First-principles data

We ran DFT-r2SCAN on HfFeP (Pnma) and found that its volumetric mass density is 10.46 g/cc, its ΔE vs. competing phases is 19 meV/atom, its crystal binding energy relative to isolated atoms is 5.76 eV per atom and its D(EF) is 0.39 per eV per atom. When Heusler ScPd2Pb is calculated with DFT-HSE06, the bulk modulus K at the HSE06 level is 122 GPa, the shear modulus (HSE06) is 35 GPa and the HSE06 Young's modulus is 95 GPa. We ran DFT-r2SCAN on TiMo4Mn3 (R-3m) and found that its net spin moment is 0.5 μB/atom. We ran r2SCAN+rVV10 on the (100) Pb3YBiSe3 surface (Pm-3m) and found that its surface energy γ is 0.3 J/m². When the (0001) Co15Ni2Pd surface (P-62m) is calculated with DFT-r2SCAN, the surface energy γ is 1.9 J/m². When Ba2La2NiAs4 (P21/c) is calculated with DFT-r2SCAN, the cell volume per atom is 29 Å³ per atom. We ran DFT-r2SCAN on Li5N (C2/m) and found that its E_form is -0.3 eV per atom. When Al2RuO5 (P-1) is calculated with DFT-r2SCAN, the volumetric mass density is 4.76 g/cc, the ΔE vs. competing phases is 131 meV/atom and the crystal binding energy relative to isolated atoms is 5.84 eV per atom. When Cs2NiAs2 (Cmcm) is calculated with DFT-r2SCAN (remark: the magnetic order is undecided), the net spin moment is 0.0 μB/atom. We ran r2SCAN+rVV10 on the (11-1) surface plane of Mg2(CH2O2N)(BO3) (P21) and found that its surface energy γ is 0.7 J/m². When WIr3Si4 (P21/m) is calculated with DFT-r2SCAN, the calculated bandgap is 0.0 eV. When Lu2MnVO6 (P21/c) is calculated with r2SCAN+U, the E_form is -3.1 eV per atom.